orthorhombic CaEr<sub>6</sub>Ir<sub>2</sub>Po<sub>2</sub> in Imm2, orthorhombic; r²SCAN (remark: 4f moments left out); largest atomic moment 0.13 μB; magnetisation 0.05 T; size of the spin polarisation at Fermi level 2 %
orthorhombic Tl<sub>3</sub>Ni<sub>2</sub>MnCl<sub>9</sub> in Cmmm, orthorhombic; r²SCAN+U+rVV10; largest atomic moment 4.37 μB; magnetisation 0.00 T; lead of parallel spins over the best other order -115 meV per magnetic atom
trigonal PbNi<sub>2</sub>F<sub>6</sub> in P-31m, trigonal; r²SCAN+U (remark: the magnetic order is undecided); largest atomic moment 1.75 μB; magnetisation 0.00 T; lead of parallel spins over the best other order -0.4 meV per magnetic atom
tetragonal CdRu<sub>2</sub>O<sub>4</sub> in I4<sub>1</sub>/amd, tetragonal; r²SCAN; largest atomic moment 0.69 μB; magnetisation 0.28 T; size of the spin polarisation at Fermi level 100 %; lead of parallel spins over the best other order 19 meV per magnetic atom
NaTiH4 in P4/nbm; r²SCAN; largest atomic moment 0.49 μB; magnetisation 0.00 T; lead of parallel spins over the best other order -55.3 meV per magnetic atom
rhombohedral BaLaCoPtO<sub>6</sub> in R-3, rhombohedral; r²SCAN+U; largest atomic moment 2.43 μB; magnetisation 0.09 T; size of the spin polarisation at Fermi level 98 %; lead of parallel spins over the best other order 8 meV per magnetic atom
orthorhombic CeNi<sub>5</sub>As<sub>3</sub> in Cmcm, orthorhombic; r²SCAN; largest atomic moment 0.92 μB; size of the spin polarisation at Fermi level 0.0 %
PtScF6 in P-1; r²SCAN; largest atomic moment 0.55 μB; magnetisation 0.00 T; lead of parallel spins over the best other order -1 meV per magnetic atom